PdAl3 [Pnma], (100) surface, 10.1 Å film | HSE (remark: doubtful: the cells may differ in a second way, such as a distortion that only some of them made, so their differences needn't come from the stated change) | electron work function: 4.40 eV
Mn2FeGa [F-43m], (110) surface, 4.0 Å film | DFT-LDA | mean density of states in a window of roughly ±0.2 eV centred on EF: 1.172 states/eV per atom | spin polarisation near the Fermi level: -35.43 % | maximum spin magnetic moment on a single atom: 3.523 μ_B
MgMnBi2S4Br2 [C2/m] | GGA-PBEsol (remark: not the ground state) | transverse elastic wave velocity in the polycrystal: 2.121 km s⁻¹ | elastic-constant Debye temperature TD: 247.7 K
Al3Hf2Ru [R-3m, No. 166] | DFT-LDA | mean density of states in a window of roughly ±0.4 eV centred on EF: 0.781 states/eV per atom
AuCo2In6Pd [Pm, No. 6] | GGA-PBEsol | computed band-gap energy: 0.00 eV
Ba2FeSe [P21/m, No. 11] | HSE | computed band-gap energy: 0.00 eV
Ca6ZnAl [C2/m] | DFT-LDA | mean density of states in a window of roughly ±0.4 eV centred on EF: 0.906 states/eV per atom
C2CoLa (010) surface [Cc, No. 9], 5.4 Å thick layer | r²SCAN+rVV10 | surface energy σ: 1.56 J/m2
Al2CoRu2 (001) surface [I4/mmm, No. 139], 14.0 Å thick layer | r²SCAN | surface energy σ: 1.32 J/m2
In2PdPtTi2 [P-6m2, No. 187], Ga substitutional on In (next to 3 Pd, 2 Pt and 6 Ti), substitution level 1/12 | HSE | ΔE_sub: -0.50 eV
Cu2InSn (001) surface [Pmmn, No. 59], 14.3 Å thick layer | SevenNet-0 (machine-learned potential) | surface energy σ: 0.62 J/m2
WP2 [C2/m] | r²SCAN+SOC | mean density of states in a window of roughly ±0.4 eV centred on EF: 0.298 states/eV per atom
Ag3AsO8PSc [Cm, No. 8] | WC (remark: doubtful: it includes the strain energy of another functional's geometry) | E_form: -1.53 eV per atom
CsYSnCl6 [P312], (11-20) surface, 3.6 Å film | SevenNet-0 (machine-learned potential) | surface energy σ: 0.14 J/m2
CdGa2MgPt4 [Cmmm, No. 65] | GGA-PBEsol | E_form: -0.57 eV per atom
HfS4Sr2 (100) surface [Pbam, No. 55], 10.9 Å thick layer | HSE12s+SOC | valence band maximum below the vacuum level: 5.76 eV
Cd8S3Se5 [P3m1, No. 156], neutral vacancy on the Cd sublattice (site 5 of 8), 48-atom supercell | HSEsol (remark: doubtful: the moment doesn't fit the electron count, so bands are partly filled on this k-mesh) | computed widest band gap in the vicinity of the Fermi level: 1.044 eV | computed HOMO-LUMO gap: 0.000 eV | total spin moment ms of the cell: 1 μ_B | maximum spin magnetic moment on a single atom: 0.439 μ_B
IrLi2MgO4 [P2/m, No. 10], neutral vacancy on the Mg sublattice, 32-atom host supercell, chemical potentials taken from the elemental phases | MACE-MPA-0 (machine-learned potential) | ΔEf: 5.15 eV
Al5Co2NiRu2 (11-20) surface [R-3m, No. 166], 8.2 Å thick layer | r²SCAN | mean density of states in a window of roughly ±0.2 eV centred on EF: 0.613 states/eV per atom
Cu2HfIn2Ni2Ti [P-4m2, No. 115], Tl substitutional on In (site 1 of 2), substitution level 1/8 | HISS | mean density of states in a window of roughly ±0.4 eV centred on EF: 0.301 states/eV per atom
Cl2F2RbSc [P4/mmm, No. 123], neutral vacancy on the Rb sublattice, 24-atom host supercell, chemical potentials taken from the elemental phases | MACE-MPA-0+D3(BJ) (machine-learned potential) | ΔEf: 4.10 eV
ilmenite MgO3Ti (10-11) surface, 12.5 Å thick layer | r²SCAN+D3(BJ) | CBM depth below vacuum: 2.71 eV
AgInS5Zn3 [P1, No. 1], Sb substitutional on S (site 2 of 10), substitution level 1/20 | r²SCAN | ΔE_sub: 2.85 eV
C2Nb4SSn [P-6m2, No. 187] | r²SCAN+rVV10 | mean density of states in a window of roughly ±0.4 eV centred on EF: 0.439 states/eV per atom